crystal	space group	system	method	remark	result
wurtzite AlN	P63mc	C on N's site next to Ga on Al's site, charge +1, spin 1, about C1 symmetry, nucleus: N with 3 Al at 1.89 to 1.90 Å and 1 Ga at 1.94 Å, 3.11 Å from the atom with the most spin	DFT-HSE06	-	isotropic ¹⁴N hyperfine coupling a 2.02 MHz; axial ¹⁴N hyperfine coupling b (A∥ = a + 2b) 2.19 MHz; quadrupole coupling eQVzz/h of ¹⁴N 1.41 MHz; field-gradient asymmetry η 0.19; net spin on the atom (in its Voronoi cell) 0.077 electrons; net s spin on the atom (in its PAW sphere) 0.003 electrons
α-quartz SiO₂	P3₂21, trigonal	beryllium substituting for silicon (Be_Si)	DFT-r2SCAN	this charge state isn't settled	displacement of the Be atom from the lattice site (charge +2) 0.92 Å
CuCl(ads) → Cu(ads) + Cl(ads) on Al-terminated θ-CuAl₂(001) with a preadsorbed Cu coverage of 5.5 nm⁻²	-	1.46 nm² cell	rev-vdW-DF2	the layer has a lower arrangement that the search missed; the surface itself rearranges; the layer rearranges into a lower form than its reference; a lower path, on which other bonds change too, may exist	Cu-Cl distance in the transition state (breaking bond) 3.03 Å; magnitude of the transition state's imaginary frequency (rigid slab) 60 cm-1; net Bader charge on the adsorbate in the transition state -1.34 e; zero-point correction to the forward barrier -0.01 eV
Ni	Fm-3m	A step (close-packed, with a square microfacet) on the (111) surface, unreconstructed, one layer high, from the vicinal (335) surface with terraces 7.8 Å wide	DFT-PBEsol	such dipoles came out smaller than the few measured ones	step dipole moment per period (positive if it lowers the work function) 0.129 D
gaseous CrCp(CO)2	-	name: dicarbonyl(cyclopentadienyl)chromium	ωB97M-V//ωB97X-D3(BJ)	not checked against measurements; a ground state's spin is unsure; spin-contaminated	adiabatic electron affinity 0.93 eV
fluorinated α-Al2O3(0001), with 10.2 F per nm²	-	ligand transfer F* + SiHCl(CH3)2 → H* + SiFCl(CH3)2, which hands H to a top Al atom (originally bonded to 2 O and 2 F), 1.37 nm² cell	transition-state theory on RPBE//r²SCAN+rVV10	r2SCAN+rVV10 missed its lab check on barriers; the starting site has a lower form	log10 of the rate of crossing the barrier in s⁻¹ (from the gas at 1 Torr, per free site, 150 °C) -12.8; log10 of the rate of crossing the barrier in s⁻¹ (from the gas at 1 Torr, per free site, 250 °C) -10.3; log10 of the rate of crossing the barrier in s⁻¹ (from the gas at 1 Torr, per free site, 350 °C) -8.7
a-HfO₂ with OH coverage of 6.7 nm⁻²	-	N atom (in a molecule with no bond to the surface; bonded to H and 2 C) of intact adsorbed pyrrole, coverage 0.84 per nm²	r²SCAN+rVV10	one small patch, and a learned potential made the glass	bond length N-H 1.01 Å; shortest bond length N-C 1.36 Å; longest bond length N-C 1.37 Å; height above the adsorbate-free surface's top heavy atom -0.3 Å
NbAl3	I4/mmm	Sn migration by the vacancy mechanism, on Al's site, paired with a vacancy of Al	PBEsol on r²SCAN geometries	not checked against measurements	solute-vacancy binding energy (positive if they attract) 0.41 eV
H-terminated diamond(100)-(2×1), one H per dimer atom	-	etch step (*C)CH3 → *CH + CH2(g) (CH2 leaving; once the site has reacted with 2 H2), 1.01 nm² cell	r²SCAN+rVV10	may include the relief of strain in an etched pit	zero-point correction to the reaction energy (to the separated products) -0.28 eV
ZnO	-	ruthenium substituting for zinc (Ru_Zn), with the pure elements as reservoirs	rev-vdW-DF2 with HSE06 band edges	not checked against measurements	formation energy with Fermi level in mid gap 2.97 eV; most stable charge with Fermi level in mid gap 2 e
H-terminated Ge(111) (one H per surface Ge atom)	-	etch step (*Ge)SiHF2 → *GeH + SiF2(g) (SiF2 leaving), 1.25 nm² cell	r²SCAN+rVV10	this method missed its lab check on desorption	reaction energy (to the separated products) 1.98 eV
reaction H2* → 2 H* on Al/Cu-terminated η2-CuAl(001) (axes b < c < a)	-	-	r²SCAN+rVV10//rev-vdW-DF2	the same calculation in rev-vdW-DF2 missed its lab check	activation barrier from the adsorbed reactant 0.64 eV; energy of the transition state relative to the gas-phase reactant 0.59 eV